At the PET-OMAD-S (machine-learned potential) level, the (10-10) surface plane of Y2Pt4InGa intermetallic in P-3m1 (3.8 Å film) shows a surface energy per unit area of 1.81 J/m².
According to LDA, the (11-20) surface of Zr3MoAl2N2 in P3m1 (4.8 Å film) (remark: doubtful: it includes the strain energy of another functional's geometry) has a surface energy per unit area of 2.08 J/m².
According to HSE06, the (0001) surface plane of Au3SnBi3 intermetallic in R-3 (11.3 Å film) (remark: doubtful: it includes the strain energy of another functional's geometry) has a surface energy per unit area of 0.23 J/m².
According to HSE06, the (100) surface plane of Mg2ScZn intermetallic in I4/mmm (4.5 Å film) (remark: doubtful: it includes the strain energy of another functional's geometry) has a surface energy per unit area of 1.03 J/m².
According to r2SCAN, the (10-11) surface plane of IrRh4 intermetallic in R-3m (4.6 Å film) has a surface energy per unit area of 2.65 J/m².
At the PET-OMAD-S (machine-learned potential) level, the (110) surface of Ba2CdAsBi in Cmc21 (4.6 Å film) shows a surface energy per unit area of 0.46 J/m².
According to LDA, the (100) surface plane of silver chloride (AgCl) in P42/mnm (3.5 Å film) has a surface energy per unit area of 0.19 J/m².
According to PET-OMat-S (machine-learned potential), the (001) surface plane of AgAl intermetallic in Pmmn (9.4 Å film) has a surface energy per unit area of 1.12 J/m².
At the r2SCAN level, the (11-20) surface plane of La2Au6Al intermetallic in P-3m1 (9.4 Å film) shows a surface energy per unit area of 0.92 J/m².
According to HISS, the (110) surface of Nb2Rh3Zn in P4/mmm (8.1 Å film) (remark: doubtful: it includes the strain energy of another functional's geometry) has a surface energy per unit area of 2.38 J/m².
According to EAM (force field), the (100) surface of Fe3Pt4Ni2 in C2/m (11.8 Å film) has a surface energy per unit area of 2.60 J/m².
At the PBEsol level, the (110) surface plane of TaIr4Al5 intermetallic in P4/mmm (8.3 Å film) shows a surface energy per unit area of 2.23 J/m².
At the HSE06 level, the (100) surface of BaCoAuP in P4/nmm (7.6 Å film) (remark: doubtful: it includes the strain energy of another functional's geometry) shows a surface energy per unit area of 0.86 J/m².
At the SevenNet-l3i5 (machine-learned potential) level, a (110)-oriented HgCu2GeSe2Te2 surface in Fmm2 (6.0 Å film) shows a surface energy per unit area of 0.33 J/m².
At the WC level, the (101) surface plane of La4PdZn intermetallic in P4/mcc (7.0 Å film) (remark: doubtful: it includes the strain energy of another functional's geometry) shows a surface energy per unit area of 1.04 J/m².
At the EAM (force field) level, the (10-11) surface of AuAg4 in R-3m (4.9 Å film) shows a surface energy per unit area of 1.04 J/m².
At the r2SCAN level, the (11-20) surface plane of hafnium nitride (Hf3N) in P6322 (5.5 Å film) shows a surface energy per unit area of 2.71 J/m².
According to r2SCAN+D3(BJ)-ATM, the (110) surface plane of rubidium magnesium cadmium fluoride (Rb2MgCdF6) in Fm-3m (6.0 Å film) has a surface energy per unit area of 1.00 J/m².
According to PBEsol, the (100) surface plane of Y5Sn3 intermetallic in I4/mcm (11.9 Å film) has a surface energy per unit area of 1.21 J/m².
At the PBEsol level, the (100) surface plane of HfPtPd2 intermetallic in I4/mmm (9.9 Å film) shows a surface energy per unit area of 2.26 J/m².
At the HISS level, a (001)-oriented TlAt surface in Fm-3m (3.5 Å film) (remark: doubtful: it includes the strain energy of another functional's geometry) shows a surface energy per unit area of 0.11 J/m².
At the HSE06 level, the (100) surface of BaZn2Al5 in Immm (10.6 Å film) (remark: doubtful: it includes the strain energy of another functional's geometry) shows a surface energy per unit area of 0.67 J/m².
According to r2SCAN, the (100) surface plane of Ba3Sr intermetallic in C2/m (9.2 Å film) has a surface energy per unit area of 0.32 J/m².
According to LDA, the (110) surface of Sr2SiO4 in P21/m (7.7 Å film) (remark: doubtful: it includes the strain energy of another functional's geometry) has a surface energy per unit area of 1.20 J/m².
At the PET-MAD-S 1.6 (machine-learned potential) level, the (101) surface plane of Ru2ZnAl3 intermetallic in P4/mmm (11.7 Å film) shows a surface energy per unit area of 2.47 J/m².
At the BEEF-vdW level, the (11-20) surface plane of CoPtCu4 intermetallic in P-3m1 (7.8 Å film) (remark: doubtful: it includes the strain energy of another functional's geometry) shows a surface energy per unit area of 1.62 J/m².
According to MACE-MPA-0 (machine-learned potential), the (110) surface plane of manganese ruthenium cobalt silicide (MnRuCoSi) in F-43m (4.0 Å film) has a surface energy per unit area of 1.79 J/m².
At the PBEsol level, the (11-20) surface of CdHg3Se2Te2 in R3m (11.2 Å film) shows a surface energy per unit area of 0.19 J/m².
At the r2SCAN+SOC level, the (110) surface plane of TaMo intermetallic in I4/mmm (14.4 Å film) (remark: doubtful: it includes the strain energy of another functional's geometry) shows a surface energy per unit area of 3.47 J/m².
At the LDA level, the (100) surface plane of Y2Ni2Cu3 intermetallic in C2/m (13.2 Å film) (remark: doubtful: it includes the strain energy of another functional's geometry) shows a surface energy per unit area of 1.37 J/m².
According to HSE06, the (110) surface plane of Au8Zn2Sn intermetallic in C2/m (7.7 Å film) (remark: doubtful: it includes the strain energy of another functional's geometry) has a surface energy per unit area of 0.84 J/m².
According to PBEsol, the (10-10) surface of Y2PdAs2 in P63mc (3.7 Å film) has a surface energy per unit area of 1.46 J/m².